Calculated properties

hydrogenated amorphous silicon carbide (a-SiC:H, 42 at.% H, Si$_{40}$C$_{44}$H$_{60}$ cell), reaction Si-CH3 + CH3OH → Si-OCH3 + CH4 of one molecule with one Si-CH3 bond, at one 1.87 Å bond picked for a low transition state, with the attacked Si bonded to 1 H and 3 C, and the leaving C to 3 H and 1 Si at angles of 107°, 112° and 114° to the bond, at the transition state; r2SCAN+rVV10 (remark: the glass is a bond-switching model); partial-Hessian imaginary frequency (remaining host atoms fixed): 1032 1/cm; distance between the attacked Si and the leaving C: 2.22 Å; Si–O distance (attacked atom to the molecule's O): 1.92 Å; interatomic distance between the reacting molecule's O and the migrating H: 1.16 Å; distance between the leaving C and the transferred H: 1.43 Å
N on O's site near the interface of amorphous HfO2 on amorphous InGa3Zn2O8, 1.1 Å into the amorphous HfO2 from interface 1, at a site bonded to 3 Hf, Fermi level at the VBM of amorphous InGa3Zn2O8, against N2 molecules and O2 molecules; r2SCAN (remark: one site in one model; includes a wider rearrangement of the stack; not converged with the cell's size; not checked against measurements); E$_f$ (q = +5): -2.43 eV; E$_f$ (q = +4): -1.17 eV; E$_f$ (q = +3): 0.66 eV; E$_f$ (q = +2): 2.40 eV; E$_f$ (q = +1): 3.88 eV
initially bare Ru(0001), then modified (added O: 7.9 per nm²), recoil ejection of O from the surface, kick along the outward normal to the O atom, which has 3 O-Ru bonds to the surface and is outermost, 0.76 nm² cell at 0 K, one trajectory after a recoil of 5.819 eV; r2SCAN molecular dynamics; surface-normal KE of O (t = 6.74 fs): 4.22 eV; surface-normal KE of O (t = 15.64 fs): 1.85 eV; surface-normal KE of O (t = 29.13 fs): 0.91 eV; surface-normal KE of O (t = 43.7 fs): 0.55 eV; surface-normal KE of O (t = 67.7 fs): 0.35 eV
Cl transfer to the surface (SiH$_2$Cl$_2$* → SiH$_2$Cl* + Cl*) on the Si-terminated (112) slab of tetragonal WSi$_2$ with a preadsorbed O layer of 12.9 atoms nm⁻², cell cross-section 1.24 nm^2; RPBE//rev-vdW-DF2 (remark: the barrier may be too high, as the path starts above the reactants' lowest state; the surface itself rearranges; the layer rearranges into a higher form than its reference, and a lower one may exist; may include a further rebuilding of the surface; it binds differently on the clean surface); transition-state destabilisation relative to the clean surface, both energies referenced to the gas (positive = less stable): 2.27 eV
β-Si$_3$N$_4$(0001) surface with 6.0 OH and 6.0 NH groups per nm², C atom (in C12H33HfN4; bonded to 2 H, N and C; one of 4 alike) of reacted Hf(NEtMe)4 (turned into C12H33HfN4 (with H from the slab, on O)), 0.67 nm⁻² coverage; HSE06 ΔSCF on r2SCAN+rVV10 geometries (remark: not checked against measurements; the surface is metastable, as it has a lower form; other products may be lower); C 1s XPS peak shift in binding energy, referenced to C with bonds to 2 H, N and C in Hf(NEtMe)4 vapour: 0.17 eV
boundary diffusion of Ag in fcc Rh along the Σ11 (113)[1$\bar{1}$0] symmetric tilt boundary; PBEsol (remark: the same calculation in r2SCAN missed its lab check); migration barrier of the Ag_Rh–V_Rh complex in the [1$\bar{1}$0] direction: 1.31 eV; migration barrier of the Ag_Rh–V_Rh complex in the [33$\bar{2}$] direction: 2.19 eV
gaseous Ni(CO)2(NMe3), name: dicarbonyl(trimethylamine)nickel; G0W0@ωB97X-D3(BJ)//ωB97X-D3(BJ) (remark: not checked against measurements); binding energy of occupied level 1, counted from the highest, with levels of like energy grouped: 7.0 eV; binding energy of occupied level 2, counted from the highest, with levels of like energy grouped: 7.2 eV; binding energy of occupied level 3, counted from the highest, with levels of like energy grouped: 7.2 eV; binding energy of occupied level 4, counted from the highest, with levels of like energy grouped: 7.3 eV; binding energy of occupied level 5, counted from the highest, with levels of like energy grouped: 7.7 eV; binding energy of occupied level 6, counted from the highest, with levels of like energy grouped: 10.8 eV
C vacancy near the Al$_2$O$_3$/4H-SiC(0001) interface, Si-coordinated site (CN = 4) in 4H-SiC, d = 1.4 Å from interface 1, (0001) Si face in contact with Al$_2$O$_3$; HSE06 (remark: one site in one model; the defect moves or rebonds away from this site; this method missed its lab check); (+2/0) charge transition level above the VBM of 4H-SiC: 1.96 eV; depth of the +2/0 charge transition level below the conduction band edge of 4H-SiC: 1.17 eV; E(+2/0) − E$_V$, with E$_V$ of amorphous Al$_2$O$_3$: 3.55 eV; separation between the amorphous Al$_2$O$_3$ conduction-band edge and the +2/0 trap level, E$_C$ − E$_t$: 1.89 eV
baddeleyite-type hafnium oxide, vanadium-on-Hf substitution, -2 charge state, S = 3/2, symmetry close to C1; PBEsol on HSE06 geometries; net unpaired spin on all hafnium atoms combined: 0.15 electrons; net unpaired spin on all oxygen atoms combined: 0.32 electrons; net unpaired spin on all vanadium atoms combined: 2.53 electrons
hydroxylated hexagonal-phase La$_2$O$_3$ (0001) (OH coverage = 10.0 nm⁻²), reaction OH* + tBuOH → OtBu* + H2O (surface group's replacement), periodic surface cell, 1.20 nm²; rev-vdW-DF2//r2SCAN+rVV10 (remark: not checked against measurements; no saddle was found; the barrier may be largely the molecule's release from another site; the product isn't quite the equation's); ΔE‡ (from the adsorbed state): 1.12 eV
2H-WSe2 in P63/mmc, Mo on W's site next to interstitial H, 2H polytype, at the measured lattice, charge 0, C2v symmetry, local vibrational mode: the 3rd highest of 3; RPBE; harmonic vibrational frequency (72-site supercell, single k-point): 807 1/cm
amorphous Ti54Al36C10, melt-quenched, atoms at rest; r2SCAN + Kubo-Greenwood on PBEsol geometries (remark: this method missed its lab check on glasses; some light atoms bonded to each other; a learned potential made the glass); resistivity at 0 K: 211 micro-ohm cm